First-principles data

crystal	case	theory	Hirshfeld atomic charge of Nb [e]	least positive Hirshfeld partial charge among the fluorine atoms [e]	maximum Hirshfeld partial charge among the F atoms [e]	q_Hirsh(MeCN) [e]
gaseous NbF5(NCMe)	name: (acetonitrile)pentafluoroniobium	ωB97X-D3(BJ)	1.04	-0.27	-0.22	0.25